Computed values

1. 4H-silicon carbide, F_i–Sc_Si complex, 4H polytype, charge -1, spin 1/2, on the quasi-cubic site of Si, about C1 symmetry, nucleus: Sc with 1 F at 2.11 Å and 4 C at 2.11 to 2.26 Å, part of the defect, 2.26 Å from the atom with the most spin: DD-PBE0 on HSE06 geometries (remark: not checked against measurements; this charge is never the stable one) C_Q(⁴⁵Sc) 17.3 MHz
2. HfZrO4 in Pc, Sc on Hf's site next to Ta on Hf's site, polar orthorhombic phase, Hf and Zr in alternate (001) planes, charge +1, spin 1/2, about C1 symmetry, nucleus: Sc with 7 O at 2.11 to 2.42 Å, part of the defect, 2.16 Å from the atom with the most spin: r2SCAN on HSE06 geometries (remark: not checked against measurements) C_Q(⁴⁵Sc) -13.5 MHz
3. monoclinic ZrO2 in P21/c, F on O's site next to Sc on Zr's site, charge +1, spin 1/2, on the O site with 3 Zr at a mean 2.09 Å, about C1 symmetry, nucleus: Sc with 6 O at 2.08 to 2.22 Å and 1 F at 2.19 Å, part of the defect, 2.16 Å from the atom with the most spin: hybrid DFT (HSE06) (remark: not checked against measurements) C_Q(⁴⁵Sc) -16.1 MHz, quadrupolar asymmetry parameter η_Q 0.53